Simulation summary

formula, symmetry, method, remark, energy of formation [eV per atom]
Pt5Cu, Cmmm, DFT-PBEsol, -, -0.08
Sc3SiSe2, C2/c, TM, doubtful: it includes the strain energy of another functional's geometry, -1.44
Lu2Pt, Pnma, r²SCAN+SOC, doubtful: it includes the strain energy of another functional's geometry, -1.07
Bi4Y3InO12, P1, MACE-MPA-0 (machine-learned potential), -, -2.27
RbNaHg2Br6, R-3, MACE-MPA-0 (machine-learned potential), -, -1.09
ZrNiSi, P63mc, DFT-r2SCAN, doubtful: it includes the strain energy of another functional's geometry, -0.90
manganese monogermanide, P6/mmm, DFT-r2SCAN, -, -0.11
Hf2WGa2, P4/mbm, r²SCAN+rVV10, doubtful: it includes the strain energy of another functional's geometry, -0.42